Task: estimate the r2SCAN+D3(BJ) result for S-site Cl (site 2 of 4) in WSSe (P3m1) (site fraction 1/12).
Answer: lattice parameter a 3.236 Å, lattice constant c 25.51 Å, average of the 3 shortest interatomic distances from the doping site 2.562 Å and change in cell volume per atom 0.379 %

Q: What does PBEsol give for Rh$_{2}$CoNiTi$_{2}$Al$_{2}$ (Cmmm)?
A: The density is 7.496 g/cc, the mean NN distance is 2.551 Å, the lattice parameter a is 8.408 Å, the lattice constant b is 8.461 Å, the lattice constant c is 2.947 Å and the mean nearest-neighbour (NN) distance of aluminum for a coordination number of 8 is 2.572 Å.

Q: What does PBE give for YCo$_{4}$Ni (Cmmm)?
A: The density of states within about 0.4 eV of the Fermi energy is 1.318 states/eV per atom, the spin polarization near the Fermi level is -62.93 % and the largest local magnetic moment (spin contribution) is 1.491 μB.

Q: What does LDA give for an ultrathin sheet of ZrSnSe$_{4}$ (P2/m) (1-layer-thick film)?
A: The density of states within about 0.2 eV of the Fermi energy is 0.204 states/eV per atom.

Q: What does PBEsol give for the (11$\bar{2}$0) facet of LiNbO3-type ZnGeO$_{3}$ (R3c) (film 5.0 angstroms in thickness)?
A: The mean NN distance is 1.869 Å, the slab thickness d between the centres of the outermost atoms is 4.400 Å and the shortest interatomic distance is 1.776 Å.

Q: What does PBE give for S-site Cl in wurtzite CdS (P6$_{3}$mc) (site fraction 1/18)?
A: The lattice parameter a is 4.225 Å, the lattice constant c is 6.897 Å, the average of the 4 shortest interatomic distances from the doping site is 2.834 Å and the change in cell volume per atom is 1.857 %.

Task: estimate the r2SCAN result for O-site Cl (site 3 of 4) in MgZn$_{2}$O$_{3}$ (R3) (with 8.33% chlorine).
Answer: lattice parameter a 5.745 Å, lattice constant c 15.83 Å, average of the 4 shortest interatomic distances from the doping site 2.482 Å and change in cell volume per atom 6.130 %

Task: estimate the LDA result for a sheet of SnPtS2Se2 (Pm) (1 layer) (remark: doubtful).
Answer: CBM depth below vacuum 5.27 eV

Q: What does PBE+D3 give for the (001) facet of ordered Ge$_{0.5}$Si$_{0.5}$O$_{2}$ (P2$_{1}$/c) (film 9.4 angstroms in thickness)?
A: The CBM depth below vacuum is 4.65 eV.

Task: estimate the PET-OMat-S (machine-learned potential) result for Sn-site In (3-fold site) in Sn$_{4}$As$_{3}$ (R$\bar{3}$m) (site fraction 1/16).
Answer: substitution energy E$_{sub}$ 0.11 eV

Q: What does PBEsol give for SiC$_{3}$O$_{8}$ (C2)?
A: The longitudinal wave velocity of the polycrystalline aggregate is 8.256 km s⁻¹, the transverse elastic wave velocity in the polycrystal is 5.422 km s⁻¹ and the Θ$_{D}$ (elastic) is 861.8 K.

Q: What does r2SCAN give for LaIrSi$_{3}$ (I4mm)?
A: The lattice parameter a is 4.287 Å and the lattice constant c is 9.866 Å.
Experimentally, it has a = 4.278, c = 9.831 Å (BaNiSn3 type, powder x-ray diffraction).

Q: What does PBE give for the (11-20) surface of B2NP (P3m1) (8.6 Å film) (remark: doubtful: it includes the strain energy of another functional's geometry)?
A: The surface energy is -0.21 J m⁻².

Q: What does LDA give for neutral interstitial Cu in Si$_{2}$P$_{2}$O (Cmc2$_{1}$) (30-atom simulation cell, with respect to the elemental phases) (remark: doubtful: it includes the strain energy of another functional's geometry)?
A: The formation energy is 1.11 eV.

Task: estimate the PBE result for a neutral Ge vacancy in GeSe2 (I-42d) (24-atom cell, Se-rich).
Answer: formation energy 1.70 eV

Q: What does r2SCAN+D3(BJ) give for SnPtSSe3 (Pm)?
A: The formation energy is -0.47 eV atom⁻¹.

Task: estimate the PET-MAD-S 1.6 (machine-learned potential) result for Nb$_{3}$WC$_{4}$ (Pm$\bar{3}$m).
Answer: formation energy -0.45 eV atom⁻¹

Q: What does MACE-MPA-0 (machine-learned potential) give for Ru$_{2}$CoCuAl$_{2}$ (Cmmm)?
A: The atomic volume is 12.9 A^3/atom.

Q: What does MACE-MPA-0 (machine-learned potential) give for the (100) surface of Hf2Zr3N5 (C2/m) (18.5 Å film)?
A: The surface energy is 2.50 J m⁻².

Q: What does LDA give for a neutral Al vacancy (next to 2 As and 2 P) in Al4PAs3 (Amm2) (32-atom cell, from the pure elements) (remark: doubtful: it includes the strain energy of another functional's geometry)?
A: The formation energy is 4.83 eV.

Task: estimate the TPSS result for the (100) facet of CsCNS (Pnma) (film 4.1 angstroms in thickness).
Answer: ionization potential 5.88 eV

Q: What does PBE+D3(BJ) give for an ultrathin sheet of ZrPtSe$_{2}$Te$_{2}$ (Pm) (1-layer-thick film)?
A: The formation energy is -0.58 eV atom⁻¹.

Q: What does PBE give for the (100) facet of TiIrSi$_{2}$ (Pmn2$_{1}$) (film 3.9 angstroms in thickness)?
A: The density of states within about 0.2 eV of the Fermi energy is 1.025 states/eV per atom.

Q: What does PBE give for the (010) facet of Cs$_{2}$Rb (Fmmm) (film 15.1 angstroms in thickness) (remark: doubtful)?
A: The density of states within about 0.2 eV of the Fermi energy is 1.059 states/eV per atom.